First-principles data

| formula | space group | functional | mean electron mass [m_e] |
|---|---|---|---|
| Yb₂Rb₂SbP | No. 99 | r2SCAN+rVV10 | 0.87 |